Calculated properties

r²SCAN+rVV10 predicts that initially bare InP(110), after adsorbing 5.4 F per nm² (1.47 nm² cell) (remark: a rebuilt layer, which a real surface needn't reach; from a provisional projection) has a pre-modification mean ICOHP of the back bonds to P that survive, at surface In that becomes bonded to 2 added F of -4.53 eV and an ICOHP_avg,after of retained In–P back bonds for surface In coordinated by 2 added F of -4.79 eV.